First-principles data

nickel silicide (NiSi) (Pmmn, #59) / anisotropic Eliashberg theory in PBEsol / critical temperature within the anisotropic Migdal–Eliashberg formalism: 0.0 K
CaMg2Au intermetallic (Cmcm, #63) / anisotropic Eliashberg theory in PBEsol / critical temperature within the anisotropic Migdal–Eliashberg formalism: 0.0 K
Y3CdO (Pm-3m) / anisotropic Eliashberg theory in PBEsol / critical temperature within the anisotropic Migdal–Eliashberg formalism: 0.0 K
LiScIrGa (F-43m) / anisotropic Eliashberg theory in PBEsol / critical temperature within the anisotropic Migdal–Eliashberg formalism: 1.7 K
AcAu5In intermetallic (I-4m2, #119) / anisotropic Eliashberg theory in PBEsol / critical temperature within the anisotropic Migdal–Eliashberg formalism: 0.6 K
YPtP (P-6m2) / anisotropic Eliashberg theory in PBEsol / critical temperature within the anisotropic Migdal–Eliashberg formalism: 0.8 K
ReAl (P4/nmm) / anisotropic Eliashberg theory in PBEsol / critical temperature within the anisotropic Migdal–Eliashberg formalism: 0.0 K
BaSr intermetallic (Pm-3m, #221) / anisotropic Eliashberg theory in PBEsol / critical temperature within the anisotropic Migdal–Eliashberg formalism: 0.0 K
L12 PdAu3 (Pm-3m, #221) / anisotropic Eliashberg theory in PBEsol / critical temperature within the anisotropic Migdal–Eliashberg formalism: 0.0 K
HfMoRe intermetallic (Imma, #74) / anisotropic Eliashberg theory in PBEsol / critical temperature within the anisotropic Migdal–Eliashberg formalism: 4.4 K
Li2PdAl intermetallic (F-43m, #216) / anisotropic Eliashberg theory in PBEsol / critical temperature within the anisotropic Migdal–Eliashberg formalism: 0.1 K
Sr6MgCd intermetallic (P4/mmm, #123) / anisotropic Eliashberg theory in PBEsol / critical temperature within the anisotropic Migdal–Eliashberg formalism: 0.0 K
L12 HfAl3 (Pm-3m) / anisotropic Eliashberg theory in PBEsol / critical temperature within the anisotropic Migdal–Eliashberg formalism: 0.2 K
SrHg2 (Imma) / anisotropic Eliashberg theory in PBEsol / critical temperature within the anisotropic Migdal–Eliashberg formalism: 0.8 K
ReBe4Si (F-43m) / anisotropic Eliashberg theory in PBEsol / critical temperature within the anisotropic Migdal–Eliashberg formalism: 7.4 K
TiPt8 intermetallic (I4/mmm, #139) / anisotropic Eliashberg theory in PBEsol / critical temperature within the anisotropic Migdal–Eliashberg formalism: 0.0 K
lithium copper silicide (Li2Cu3Si) (R-3m, #166) / anisotropic Eliashberg theory in PBEsol / critical temperature within the anisotropic Migdal–Eliashberg formalism: 0.6 K
La2RhPtP2 (P-6m2) / anisotropic Eliashberg theory in PBEsol / critical temperature within the anisotropic Migdal–Eliashberg formalism: 0.8 K
SrPt3Al2 (P6/mmm) / anisotropic Eliashberg theory in PBEsol / critical temperature within the anisotropic Migdal–Eliashberg formalism: 0.0 K
LiZnGa (P-6m2) / anisotropic Eliashberg theory in PBEsol / critical temperature within the anisotropic Migdal–Eliashberg formalism: 1.1 K
LaPb2 (Cmmm) / anisotropic Eliashberg theory in PBEsol / critical temperature within the anisotropic Migdal–Eliashberg formalism: 0.4 K
BaSrPt intermetallic (R3m, #160) / anisotropic Eliashberg theory in PBEsol / critical temperature within the anisotropic Migdal–Eliashberg formalism: 0.0 K
Ti3C2As (P63/mmc, #194) / anisotropic Eliashberg theory in PBEsol / critical temperature within the anisotropic Migdal–Eliashberg formalism: 7.1 K
La2Au intermetallic (Cmc21, #36) / anisotropic Eliashberg theory in PBEsol / critical temperature within the anisotropic Migdal–Eliashberg formalism: 1.6 K
strontium iridium silicide (SrIr2Si2) (I4/mmm, #139) / anisotropic Eliashberg theory in PBEsol / critical temperature within the anisotropic Migdal–Eliashberg formalism: 0.0 K
scandium titanium nitride (ScTi3N4) (I4/mmm, #139) / anisotropic Eliashberg theory in PBEsol / critical temperature within the anisotropic Migdal–Eliashberg formalism: 5.0 K
Heusler Ru2TiAl (Fm-3m) / anisotropic Eliashberg theory in PBEsol / critical temperature within the anisotropic Migdal–Eliashberg formalism: 1.8 K
LaY intermetallic (R-3m, #166) / anisotropic Eliashberg theory in PBEsol / critical temperature within the anisotropic Migdal–Eliashberg formalism: 5.8 K; vs experimental value: LaY (phase not stated): superconducting temperature 1.7 K
ZrNb3 intermetallic (Fm-3m, #225) / anisotropic Eliashberg theory in PBEsol / critical temperature within the anisotropic Migdal–Eliashberg formalism: 23.3 K; vs experimental value: Nb0.75Zr0.25 (alloy, Im-3m): superconducting temperature 10.67 K
niobium sulfide (NbS) (P-6m2, #187) / anisotropic Eliashberg theory in PBEsol / critical temperature within the anisotropic Migdal–Eliashberg formalism: 3.9 K
Ta2NbRu intermetallic (Fm-3m, #225) / anisotropic Eliashberg theory in PBEsol / critical temperature within the anisotropic Migdal–Eliashberg formalism: 0.0 K
La2CCl (R-3m, #166) / anisotropic Eliashberg theory in PBEsol / critical temperature within the anisotropic Migdal–Eliashberg formalism: 0.3 K